Calculated properties

r2SCAN run on AsFeLi (P4/nmm, No. 129) finished: density = 4.84 g/cm³, cohesive energy = 3.53 eV/atom, states at Fermi level = 0.08 per eV per atom